Relaxed structures from a DFT study of Zn on Si's site in SiC (F-43m); 3C polytype

They can include metastable forms, forms that only their symmetry keeps from distorting, and reference structures, such as a clean host or a free molecule. Many lattices were held, and may come from another functional. Learned potentials proposed many of the starting structures, and made any amorphous part.

A supercell with the defect (108 C, 107 Si and 1 Zn atoms, charge -1, net moment 1 μB), relaxed in HSE06:
216
Lattice="0 13.0701 0 -13.0701 0 0 0 0 13.0701" pbc="T T T"
Si -8.714 0 -0.001
Si -0.001 0 0.001
Si -10.892 2.179 0
Si -6.538 2.177 0.002
Si -2.181 2.178 0.002
Si -8.711 4.36 0.004
Si 0.001 4.359 0.002
Si -10.891 6.536 0
Si 0.001 8.716 0.002
Si -10.891 10.893 -0.001
Si -2.182 10.888 0.003
Si -4.358 13.069 0.001
C -3.148 5.328 0.969
C -5.523 7.7 0.984
C -11.979 1.088 1.089
C -7.628 1.086 1.089
C -3.268 1.09 1.09
C -9.805 3.266 1.088
C -5.454 3.264 1.091
C -1.078 3.257 1.09
C -11.981 5.446 1.09
C -7.625 5.444 1.088
C -9.803 7.625 1.088
C -1.084 7.632 1.09
C -11.977 9.806 1.088
C -7.639 9.817 1.086
C -3.266 9.802 1.087
C -9.807 11.985 1.088
C -5.446 11.98 1.089
C -1.088 11.983 1.088
Si -10.892 0 2.18
Si -13.065 2.173 2.183
Si -8.721 2.171 2.181
Si -4.358 2.182 2.18
Si -2.168 4.347 2.202
Si -10.89 4.357 2.18
Si -6.542 4.354 2.2
Si -8.706 6.534 2.177
Si -0.003 6.536 2.179
Zn -4.412 6.588 2.233
Si -10.89 8.713 2.178
Si -6.53 8.707 2.154
Si -2.175 8.719 2.199
Si -13.063 10.899 2.181
Si -8.716 10.895 2.176
Si -4.355 10.883 2.177
Si -6.535 13.069 2.178
Si -2.179 13.069 2.18
C -9.808 1.083 3.269
C -5.447 1.089 3.268
C -1.088 1.088 3.27
C -7.646 3.245 3.267
C -11.979 3.266 3.271
C -3.269 3.264 3.275
C -5.525 5.343 3.346
C -9.802 5.445 3.268
C -1.084 5.447 3.276
C -11.98 7.625 3.268
C -7.62 7.621 3.265
C -3.163 7.7 3.345
C -9.802 9.803 3.268
C -5.443 9.796 3.264
C -1.067 9.824 3.267
C -11.975 11.986 3.269
C -7.624 11.98 3.268
C -3.267 11.98 3.268
Si -13.069 -0.001 4.359
Si -10.891 2.176 4.359
Si -6.538 2.179 4.36
Si -2.18 2.177 4.36
Si -8.713 4.352 4.358
Si -4.378 4.354 4.364
Si 0.001 4.358 4.36
Si -10.89 6.535 4.357
Si -6.531 6.51 4.353
Si -2.174 6.555 4.364
Si -8.705 8.707 4.351
Si -4.332 8.707 4.351
Si 0 8.717 4.36
Si -10.89 10.891 4.357
Si -6.529 10.883 4.351
Si -2.174 10.891 4.358
Si -8.713 13.068 4.357
Si -4.356 13.069 4.356
C -11.981 1.089 5.448
C -7.627 1.085 5.448
C -3.267 1.086 5.449
C -9.806 3.264 5.45
C -1.088 3.266 5.448
C -11.977 5.445 5.45
C -3.266 5.444 5.447
C -9.802 7.625 5.446
C -5.443 7.621 5.441
C -11.977 9.805 5.448
C -7.623 9.801 5.444
C -9.802 11.98 5.447
C -5.446 11.98 5.446
C -1.086 11.984 5.449
C -5.446 3.245 5.468
C -7.641 5.442 5.462
C -1.066 7.624 5.468
C -3.264 9.817 5.461
Si -10.892 -0.001 6.535
Si -2.177 0 6.536
Si -8.714 2.177 6.536
Si -4.359 2.171 6.543
Si 0 2.178 6.536
Si -10.891 4.355 6.537
Si -6.537 4.353 6.535
Si -2.182 4.36 6.532
Si -13.062 6.538 6.543
Si -8.717 6.533 6.539
Si -4.356 6.534 6.528
Si -10.89 8.714 6.535
Si -6.53 8.707 6.527
Si -2.174 8.715 6.535
Si -13.069 10.893 6.535
Si -8.711 10.889 6.532
Si -4.354 10.894 6.538
Si -6.535 13.068 6.534
C -9.804 1.088 7.626
C -5.447 1.083 7.63
C -1.089 1.09 7.626
C -11.981 3.267 7.626
C -7.628 3.264 7.627
C -3.266 3.266 7.627
C -9.807 5.444 7.629
C -5.446 5.445 7.624
C -1.087 5.444 7.627
C -11.974 7.625 7.63
C -7.625 7.625 7.624
C -3.267 7.625 7.624
C -9.802 9.804 7.623
C -5.446 9.803 7.624
C -1.086 9.806 7.627
C -11.98 11.982 7.626
C -7.626 11.98 7.624
C -3.266 11.985 7.629
Si -8.714 -0.001 8.713
Si -4.358 0 8.714
Si 0 0.001 8.714
Si -10.892 2.178 8.714
Si -6.537 2.176 8.713
Si -2.179 2.179 8.714
Si -8.715 4.355 8.713
Si -4.358 4.357 8.712
Si -0.001 4.357 8.714
Si -10.891 6.536 8.714
Si -6.535 6.535 8.711
Si -2.179 6.536 8.712
Si -13.068 8.715 8.713
Si -8.713 8.713 8.711
Si -4.357 8.713 8.712
Si -10.891 10.892 8.713
Si -6.535 10.891 8.711
Si -2.177 10.894 8.713
C -11.982 1.09 9.803
C -7.627 1.089 9.802
C -3.267 1.088 9.801
C -9.805 3.267 9.803
C -5.449 3.266 9.801
C -1.089 3.267 9.804
C -11.979 5.445 9.801
C -7.628 5.445 9.799
C -3.268 5.446 9.803
C -9.808 7.625 9.796
C -5.447 7.625 9.802
C -1.088 7.627 9.801
C -11.981 9.805 9.802
C -7.627 9.805 9.798
C -3.267 9.806 9.799
C -9.804 11.982 9.802
C -5.447 11.986 9.796
C -1.089 11.983 9.803
Si -10.892 0.001 10.892
Si -6.537 -0.001 10.891
Si -2.179 0 10.893
Si -8.715 2.179 10.892
Si -4.362 2.173 10.887
Si -0.001 2.179 10.893
Si -10.893 4.357 10.893
Si -6.539 4.358 10.89
Si -2.18 4.359 10.891
Si -13.064 6.54 10.886
Si -8.721 6.537 10.884
Si -4.358 6.537 10.895
Si -10.891 8.715 10.89
Si -6.538 8.717 10.892
Si -2.18 8.717 10.89
Si -8.714 10.892 10.89
Si -4.36 10.899 10.885
Si -0.001 10.893 10.892
C -9.805 1.09 11.98
C -5.449 1.088 11.98
C -1.089 1.09 11.981
C -11.982 3.267 11.98
C -7.627 3.266 11.98
C -3.268 3.257 11.97
C -9.805 5.445 11.979
C -5.454 5.447 11.975
C -1.077 5.447 11.968
C -11.979 7.627 11.979
C -7.647 7.624 11.958
C -3.268 7.632 11.975
C -9.806 9.806 11.978
C -5.445 9.824 11.959
C -1.088 9.805 11.98
C -11.982 11.983 11.98
C -7.628 11.984 11.978
C -3.267 11.983 11.979
Si -4.38 4.347 13.06
Si -6.542 6.556 13.066
Si -2.166 6.558 13.057
Si -8.713 8.715 13.066
Si -4.377 8.719 13.066
Si -6.536 10.891 13.066
